Simulation summary

The reaction Si-H + HCl → Si-Cl + H2 of one molecule with one Si-H bond in hydrogenated amorphous SiCN with 39 atomic percent hydrogen (simulated as Si$_{36}$N$_{22}$C$_{28}$H$_{54}$) (one 1.5 Å bond chosen for a low-energy saddle point, first coordination shell 1 H + 2 N + 1 C around the attacked Si and 1 Si around the leaving H) was studied in r2SCAN on r2SCAN+rVV10 geometries (remark: not checked against measurements; the glass is a bond-switching model), where its energy of the molecule beside the bond before it reacts (relative to the free gas and the empty glass) equals 0.62 eV. Within rev-vdW-DF2 on r2SCAN+rVV10 geometries, the reaction Si-O + H2O → Si-OH + H-O of one molecule with one Si-O bond in porous OSG (SiCOH) with CH3/Si = 2/3 (Si$_{27}$C$_{18}$O$_{45}$H$_{54}$ cell) (single 1.61 Å bond picked for low TS energy, attacked Si 4-fold coordinated by O, leaving O 2-fold coordinated by Si, bond angle at that O 148°) (remark: not checked against measurements; the glass is a bond-switching model) is found to have an energy of the molecule beside the bond before it reacts (relative to the free gas and the empty glass) of -0.29 eV.